{"formula": "LiPdPb", "sg": "P63/mmc", "xc": "r2SCAN", "net spin moment [μB/atom]": 0.0}
{"formula": "ε-zirconium dihydride", "sg": "I4/mmm", "xc": "the RPA on formation and cohesion (on PBE's orbitals)", "compound formation energy from RPA total energies [eV/atom]": -0.57, "cohesive energy in the random-phase approximation [eV/atom]": 4.09, "lab value": "formation enthalpy = -40.4 kcal/mol (single crystal, 298.15 K), cohesive energy = 4.19 eV per atom"}
{"formula": "Ac3BiSe3", "sg": "C2", "xc": "r²SCAN+rVV10", "average volume per atom [Å³/atom]": 31}
{"formula": "Hf3Ti2Ir3Cu", "sg": "P63/mcm", "xc": "r2SCAN", "formation energy per atom [eV/atom]": -0.7}
{"formula": "TiBe3", "sg": "R-3m", "xc": "r2SCAN", "ρ [g/cm3]": 3.04, "decomposition energy ΔEd (compound minus competing phases) [meV per atom]": -2, "E_coh [eV/atom]": 4.26, "N(EF) [per eV per atom]": 0.32, "lab value": "density = 3.008 g/cm³ (X-ray density)"}
{"formula": "NaAu2Al2", "sg": "I4/mmm", "xc": "r2SCAN", "ρ [g/cm3]": 7.56, "E_coh [eV/atom]": 3.33, "N(EF) [per eV per atom]": 0.36}
{"formula": "ScMn2Co3", "sg": "R3m", "xc": "r2SCAN", "energy difference ΔE = E(AFM) − E(FM) with both states in the same structure [meV per magnetic atom]": 83.2, "change in ferromagnetic stabilization energy per 1% increase in volume [meV per magnetic atom]": 0.47, "relative volume excess of the ferromagnetic state over the antiparallel spin state [%]": 0.33, "ferromagnetic moment size normalised to that in the antiparallel configuration": 1.09}
{"formula": "LuIr2Ge", "sg": "I41/amd", "xc": "PBE", "average volume per atom [Å³/atom]": 19}
{"formula": "ordered Hf0.5Ti0.5NbRu2", "sg": "P4/mmm", "xc": "PBE", "shear modulus G [GPa]": 62.1, "Young's modulus [GPa]": 170}
{"formula": "cubic Pb2ScTaO6", "sg": "Fm-3m", "xc": "r2SCAN", "net spin moment [μB/atom]": 0.0}
{"formula": "AgV3Se6", "sg": "P-31m", "xc": "r²SCAN+rVV10", "net spin moment [μB/atom]": 0.4}
{"formula": "AsS3", "sg": "P6", "xc": "vdW-DF-cx", "formation energy per atom [eV/atom]": 0.0}